PBEsol on HSE06 geometries predicts that an yttrium–zinc defect pair (Y_Al–Zn_Al) in AlN (charge 0, spin 1/2, about Cs symmetry, nucleus: Al with 4 N at 1.85 to 1.91 Å, 3.38 Å from the atom with the most spin, mean of 2 alike) (remark: the isotropic part lacks core polarization) has an isotropic component of the aluminum-27 hyperfine interaction of -4.20 MHz and a ²⁷Al anisotropic hyperfine constant b (A∥ = a + 2b) of 0.22 MHz.
r2SCAN on HSE06 geometries gives a carbon–zinc defect pair (C_Al–Zn_Al) in α-Al₂O₃ (charge -1, spin 1/2, about C1 symmetry, nucleus: Al with 6 O at 1.76 to 2.22 Å, 3.21 Å from the atom with the most spin) (remark: the isotropic part lacks core polarization) an isotropic component of the aluminum-27 hyperfine interaction of 13.6 MHz and a ²⁷Al anisotropic hyperfine constant b (A∥ = a + 2b) of 1.32 MHz.